Calculated properties

orthorhombic ordered Mg₀.₅Zn₀.₅O in Pmc2₁, #26, Ag on the Mg site, ordered alloy; DD-RSH-CAM; shortest Ag–O bond length, q = -1: 2.29 angstrom; distance of the Ag atom from the lattice site, charge -1: 0.14 angstrom